DFT results

According to r2SCANh, rhombohedral Si2AsH4 (R-3) has an atomic volume of 34 Å^3/atom.

At the DD-r2SCANH with spin-orbit coupling level, rhombohedral LiZr2N3 (R3m) shows a lowest direct band-to-band transition energy minus band gap in DD-r2SCANH of 0.59 eV.

At the r2SCAN level, orthorhombic ZnBe2O3 (Cmc21) shows an atomic volume of 8 Å^3/atom.

According to HSE06, triclinic SrMn3InAl7Te16 (P1) has a volumetric mass density of 4.57 g cm⁻³ and an energy above the convex hull of competing phases of 61 meV atom⁻¹.

At the r2SCAN level, orthorhombic Co4Ni5Ge (Cmmm) shows an atomic volume of 11 Å^3/atom.

At the r2SCAN level, triclinic Gd8Si8O27 (P1) shows a K0 of 136 GPa.

At the r2SCAN+rVV10 level, Pd3Pb3Bi4 (Immm) (no spin) shows an atomic volume of 26 Å^3/atom.

At the r2SCAN+rVV10 level, monoclinic K2PaF7 (C2/c) shows a magnetic moment per atom of 0.0 μB per atom.